According to r2SCAN-D4//PBE0-D3(BJ), the gas-phase reaction Ta(NEt2)5 + H2O → Ta(NEt2)4(OH) + HNEt2 (remark: not checked against measurements; the reactants first form a complex; the barrier from the reactants' complex may be much higher) has a ΔH‡ (298 K), one step, relative to separated reactants of -6.9 kJ/mol. According to PBE0-D3(BJ)//ωB97X-D3(BJ), the gas-phase reaction HfCp2Cl2 + B(OH)(OSiH3)2 → Hf(OB(OSiH3)2)Cp2Cl + HCl (second reactant: a molecular model of boron's hydroxyl; surface modeled: silica) (remark: not checked against measurements; the saddle lies below the separated products) has a ΔH‡(298 K) relative to separated reactants on the singlet surface of 19.6 kJ/mol. At the ωB97M(2)//PBE0-D3(BJ) level, the gas-phase reaction GeMe3(nBu) → GeHMe3 + C4H8 (C4H8: 1-butene) (remark: not checked against measurements) shows an enthalpy of activation at 298 K (one step) of 382.9 kJ/mol. According to PW6B95-D3(BJ)//ωB97X-D3(BJ), the formation of PtH2(CH2CHCH2)2 from Pt(CH2CHCH2)2 and H2 by gas-phase oxidative addition (remark: the same calculation in ωB97M-V missed its lab check on activation energies) has a ΔH‡(298 K) relative to separated reactants on the singlet surface of 85.9 kJ/mol.